First-principles data

Calculations on CoNi3Se4 (space group P-43m, #215) (-1.5% biaxial strain in (110), no Poisson relaxation) with r²SCAN yield a magnetic moment per atom of 0.17 Bohr magnetons per atom.
Calculations on MgHgZn2TeSe3 (space group Cm) with HSE06 yield a calculated energy gap of 1.74 eV.
With PBEsol, we obtain for LuCuNiGe2 (space group I-4m2, #119) a reflectance (589 nm) of 44.90 %, a 589 nm refractive index of 2.772, a k at 589 nm of 2.428, a 193 nm refractive index of 1.608 and a k at 193 nm of 2.392.
With PBEsol, we obtain for LiNi5 (space group R32, #155) (FM state) an a-axis lattice constant of 4.247 angstrom, a c of 11.96 angstrom, a volumetric mass density of 8.010 g/cm³ and an average nearest-neighbor distance of 2.431 angstrom.
Calculations on Pb3CdTe4 (space group R-3m, #166) (biaxially strained by +2.4% in the (0001) plane) with GFN1-xTB (tight binding) yield an E_strain of 6.603 meV atom⁻¹ and a ⟨σ∥⟩ (tension positive) of 1.554 GPa.
Calculations on ZnSc2O (space group R-3m) with HSE12 (remark: without LO-TO splitting) yield a highest-frequency Γ mode without LO–TO splitting of 394 cm-1.
Calculations on tetragonal CHN (space group I4mm, #107) (at 1 GPa) with rev-vdW-DF2 (remark: doubtful) yield an electron effective mass of 1.68 m0.
Calculations on VZnHgGa (space group Pmmm, #47) with r²SCAN yield a near-Fermi-level density of states (DOS, window half-width ≈ 0.4 eV) of 0.456 states/eV per atom.